Ta7Nb5 (space group Cmmm), Mo substituting for Nb (site 3 of 3), 1 in 10 by PBEsol → density of states within about 0.4 eV of the Fermi level 1.303 states/eV per atom
hexagonal Co<sub>3</sub>Pd<sub>2</sub> (space group P-6m2) by PBEsol → bulk modulus 218 GPa